First-principles data

transition-state theory on rev-vdW-DF2//r2SCAN+rVV10 run on amorphous HfO2 with 6.7 OH/nm², tricarbonyl(trimethylenemethane)ruthenium adsorbed on a full inhibitor layer of trimethoxy(propyl)silane (bound by Si(nPr)(OMe)3 + H* → SiC5H13O2* + CH4O; 2.5 per nm²), 1.19 nm² slab cell, gas phase at 10 Pa (remark: not checked against measurements; one patch of a glass that a learned potential made; with estimated vibrations) finished: log10 θ_eq of the intact molecule at 250 °C, neglecting reactions = -10.3
transition-state theory on r2SCAN+rVV10 run on amorphous Al2O3 with 7.2 OH/nm², MoOF4 adsorbed, 1.11 nm² slab cell, gas phase at 10 Pa (remark: not checked against measurements; one patch of a glass that a learned potential made; the reference surface relaxed to a lower form; the slab has a lower form) finished: log10 θ_eq of the intact molecule at 250 °C, neglecting reactions = 0.0
transition-state theory on ωB97M-V//r2SCAN+rVV10 run on amorphous SiO2 with 4.1 OH/nm², MoO2Cl2 adsorbed on a full inhibitor layer of pyridine (bound by pyridine → pyridine*; 2.1 per nm²), less one molecule per cell,, 1.45 nm² slab cell, gas phase at 10 Pa (remark: not checked against measurements; one patch of a glass that a learned potential made; the slab has a lower form; with estimated vibrations) finished: log10 θ_eq of the intact molecule at 400 °C, neglecting reactions = -6.0
transition-state theory on optB88-vdW//r2SCAN+rVV10 run on clean tungsten (110) surface, tetrakis(tert-butoxo)hafnium adsorbed on a full inhibitor layer of bis(dimethylamino)dimethylsilane (bound by SiMe2(NMe2)2 → SiC4H12N* + C2H6N*; 1.3 per nm²), 1.48 nm² slab cell, gas phase at 10 Pa (remark: not checked against measurements; with estimated vibrations) finished: log10 θ_eq of the intact molecule at 250 °C, neglecting reactions = -6.6
transition-state theory on optB88-vdW//r2SCAN+rVV10 run on clean ruthenium (0001) surface, Hf(NO3)4 adsorbed on a full inhibitor layer of acetic acid (bound by AcOH → C2H3O2* + ½ H2; 7.6 per nm²), 1.57 nm² slab cell, gas phase at 10 Pa (remark: not checked against measurements; the adsorbed precursor is ionized, so this holds only at about one per cell; with estimated vibrations) finished: log10 θ_eq of the intact molecule at 250 °C, neglecting reactions = -4.4
transition-state theory on r2SCAN+rVV10 run on clean molybdenum (110) surface, MoCl5 adsorbed on a full inhibitor layer of butanal (bound by butanal → C4H7O* + ½ H2; 5.9 per nm²), 1.54 nm² slab cell, gas phase at 10 Pa (remark: not checked against measurements; each molecule is taken to wait as the bound ion; it binds more strongly between the inhibitors; the adsorbed precursor is ionized, so this holds only at about one per cell; with estimated vibrations) finished: log10 θ_eq of the intact molecule at 400 °C, neglecting reactions = -1.2
transition-state theory on HSE06-D3(BJ)//r2SCAN+rVV10 run on a-Si3N4 slab terminated by NH2 (4.3 nm⁻²) and NH (4.3 nm⁻²), butylamine adsorbed, 1.16 nm² slab cell, gas phase at 10 Pa (remark: not checked against measurements; one patch of a glass that a learned potential made; the slab has a lower form) finished: log10 θ_eq of the intact molecule at 250 °C, neglecting reactions = -6.5
transition-state theory on rev-vdW-DF2//r2SCAN+rVV10 run on clean TiN (100) facet, bis(tert-butylimido)bis(dimethylamido)molybdenum adsorbed on a full inhibitor layer of butanal (bound by butanal → C4H7O* + ½ H2; 5.6 per nm²), less one molecule per cell,, 1.78 nm² slab cell, gas phase at 10 Pa (remark: not checked against measurements; with estimated vibrations) finished: log10 θ_eq of the intact molecule at 250 °C, neglecting reactions = -10.4
transition-state theory on r2SCAN+rVV10 run on clean copper (111) surface, HfCl4 adsorbed on a full inhibitor layer of 1,2,4-triazole (bound by triazole → C2H2N3* + ½ H2; 5.4 per nm²), less one molecule per cell,, 1.48 nm² slab cell, gas phase at 10 Pa (remark: not checked against measurements; the inhibitors move aside, over an unknown barrier; with estimated vibrations) finished: log10 θ_eq of the intact molecule at 250 °C, neglecting reactions = 0.0